DFT results

compound & system & functional & remark & Bader charge on the attacked In atom [e] & Bader charge of the leaving oxygen [e] & partial charge (Bader) on the molecule's N [e] & q$_{Bader}$(transferred H) [e] \\
\hline
amorphous In2O3 & reaction In-O + NH3 → In-NH2 + H-O of one molecule with one In-O bond, at one 2.1 Å bond picked for a low transition state, with the attacked In bonded to 5 O, and the leaving O to 4 In at angles of 109°, 122° and 123° to the bond, in the product & r2SCAN+rVV10 & a learned potential made the glass; other bonds change too & 1.89 & -1.33 & -1.45 & 0.62 \\